First-principles data

crystal  space group  system  theory  remark  result
tetragonal TlHBr2  I4/mcm  +3% shear strain between [110] and [001]  HSE06  -  avg. NN distance r_NN 2.139 Å; d_min(Tl–first shell) 3.465 Å; maximum distance from Tl to its first-shell neighbors 3.553 Å
orthorhombic AlAg2  Cmmm  +1% uniaxial strain along [010], other dimensions held  r2SCAN  -  avg. NN distance r_NN 2.795 Å; d_min(Al–first shell) 2.785 Å; maximum distance from Al to its first-shell neighbors 2.988 Å
wurtzite BeO  P6_3mc  -3.6% uniaxial strain along [1-100], other dimensions held  HSE06  -  avg. NN distance r_NN 1.608 Å; d_min(Be–first shell) 1.608 Å; maximum distance from Be to its first-shell neighbors 1.639 Å
monoclinic BiAuTe  C2/c  on the lattice of AuSbTe  HSE06  -  avg. NN distance r_NN 2.743 Å; avg. NN distance at the Bi site (4 neighbors) 2.934 Å
trigonal Cd2PbSe2Te  P3m1  on the lattice of PbSn2Se2Te  r2SCAN  doubtful  avg. NN distance r_NN 2.857 Å
ZnCl2  -  sheet, +0.75% biaxial strain in its plane  PBEsol  -  avg. NN distance r_NN 2.451 Å; thickness between the outermost atoms 2.704 Å; d_min(Cl–first shell) 2.451 Å; maximum distance from Cl to its first-shell neighbors 2.451 Å
MnTe2  R-3m  -2.4% biaxial strain in the (0001) plane, other dimensions held  rev-vdW-DF2  -  avg. NN distance r_NN 2.636 Å; d_min(Mn–first shell) 2.632 Å; maximum distance from Mn to its first-shell neighbors 2.646 Å
orthorhombic ZnCs2S2  Ibam  on the lattice of Rb2ZnS2  r2SCAN  -  avg. NN distance r_NN 2.758 Å; avg. NN distance at the Cs site (10 neighbors) 3.539 Å
rhombohedral InHg2AgSc4  R-3m  on the lattice of Sc4AgZn2In  r2SCAN  -  avg. NN distance r_NN 2.905 Å; avg. NN distance at the Hg site (14 neighbors) 3.157 Å
tetragonal In2Fe6N  P4/mmm  -  PBEsol  -  avg. NN distance r_NN 2.232 Å; unit-cell parameter a 3.794 Å; lattice parameter c 7.443 Å; avg. NN distance at the In site (12 neighbors) 2.666 Å
tetragonal Ga3PtCo2  P4/mmm  on the lattice of Ru2PtGa3  PBEsol  -  avg. NN distance r_NN 2.580 Å; avg. NN distance at the Co site (8 neighbors) 2.566 Å
thortveitite-type V2Zn2O7  -  +3.6% shear strain between [010] and [100]  HSE06  -  avg. NN distance r_NN 1.746 Å; d_min(O–first shell) 1.657 Å; maximum distance from O to its first-shell neighbors 1.740 Å
Zr2PtS6  P-31m  +2% biaxial strain in the (0001) plane, other dimensions held  HSE06+D3  -  avg. NN distance r_NN 2.450 Å; d_min(Pt–first shell) 2.416 Å; maximum distance from Pt to its first-shell neighbors 2.416 Å
rhombohedral Zn4CdS2Se3  R3m  +2.4% biaxial strain in the (0001) plane, other dimensions held  HSE06  -  avg. NN distance r_NN 2.444 Å; d_min(Zn–first shell) 2.361 Å; maximum distance from Zn to its first-shell neighbors 2.510 Å
trigonal Bi2Sb4SeTe8  P3m1  +2.25% shear strain between [1-100] and [11-20]  HSE06+D3  -  avg. NN distance r_NN 2.991 Å; d_min(Bi–first shell) 3.021 Å; maximum distance from Bi to its first-shell neighbors 3.222 Å
trigonal VHfS2Se2  P-3m1  on the lattice of HfTaS2Se2  rVV10  -  avg. NN distance r_NN 2.560 Å; avg. NN distance at the V site (6 neighbors) 2.563 Å